When PbSnS2 [Amm2] is calculated with rVV10, the electron effective mass m* is 0.23 m0.
When Pb5HgSeTe5 [P3m1] is calculated with LAK (remark: doubtful), the electron effective mass m* is 0.18 m0.
We ran r²SCAN+D3(BJ) on C5H5NS3 [P-1] and found that its electron effective mass m* is 1.08 m0.
When YAgSSe [P21] (at 4 GPa) is calculated with optB88-vdW, the electron effective mass m* is 0.47 m0.